Simulation summary

monoclinic ordered Si0.5Ge0.125Sn0.375 [P2, #3] / DFT (r2SCAN) / volume 25.5 Å³ per atom
MoN [P63/mmc] / DFT (r2SCAN) (remark: without LO-TO splitting) / top optical phonon 601 cm⁻¹